{"compound": "CoFe15", "space_group": "Pm-3m, #221", "method": "r2SCAN", "Re(ε) at 633 nm": -0.55, "optical dielectric constant (imaginary part, 633 nm)": 18}
{"compound": "Ru3TaSc2", "space_group": "Cmmm, #65", "method": "r2SCAN", "Re(ε) at 633 nm": 6.5, "optical dielectric constant (imaginary part, 633 nm)": 24}